DFT results

Compound & Symmetry & Method & Volume [Å³ per atom] \\
\hline
NaLiNb2O6 & R3 & PBE & 11.8 \\
Cd2ZnMg3O6 & Pm & MACE-MPA-0 (machine-learned potential) & 13.7 \\
ordered Hf0.5Zr2.5N4 & I-4 & PBE & 16.0 \\
In6SbAs4P & Cm & PBEsol & 28.7 \\